Simulation summary

DFT (r2SCAN) run on amorphous InGaZnO4 with one O atom replaced by F, at an O site originally bonded to Zn at 1.97 Å, In at 2.06 Å, In at 2.20 Å, In at 2.21 Å (remark: a learned potential made the glass; not checked against measurements; one site in one model; the ion has left its site, so it's more like an interstitial near a neutral vacancy) finished: (+/-) defect level below the bottom of the conduction band = -0.22 eV